DFT results

According to optB88-vdW//rev-vdW-DF2, cyclo[C(C)CCHC(CC)CHCH]* → CCHC(CC)CHCHCC* on Ru(0001) (remark: not checked against measurements) has a reaction energy (each species adsorbed separately) of -0.12 eV.

At the r2SCAN+rVV10 level, the reaction SiMe2(NMe2)2 → SiMe2(NMe2)* + NMe2* (SiMe2(NMe2)2 = bis(dimethylamino)dimethylsilane) on a-Al2O3 with a surface OH coverage of 7.2 per nm² (1.11 nm² periodic slab model) (remark: not checked against measurements; a product has no bond to the surface, and might desorb; one patch of a glass that a learned potential made; other bonds change too; the slab has a lower form) shows a reaction energy (from the separated reactants to the adsorbed products, with the surface annealed) of -1.44 eV.

According to r2SCAN+rVV10, the reaction O-SiMe3* + Hf(NEtMe)4 → O-Hf(NEtMe)3* + SiMe3(NEtMe) (inhibitor's displacement; following O-H* + SiMe3(NMe2) → O-SiMe3* + HNMe2; the grafted Si is bonded to one O of the surface) on OH-terminated α-cristobalite SiO2(101), 4.9 single SiOH/nm² (1.63 nm² simulation cell) (remark: not checked against measurements; other bonds change too) has a reaction energy (from the separated reactants to the separated products) of -1.89 eV and a reaction energy (from the separated reactants to the adsorbed products, before desorption) of -0.86 eV.

According to r2SCAN on r2SCAN+rVV10 geometries, the reaction Ge-O + H2 → Ge-H + H-O of one molecule with one Ge-O bond in non-crystalline GeO2 (average of 3 typical bonds) (remark: the same calculation in r2SCAN+rVV10 missed its lab check on reaction energies; a learned potential made the glass; reducing the cations instead may be far more favourable) has a reaction energy (from the free gas and the empty glass, negative if favourable) of 0.47 eV.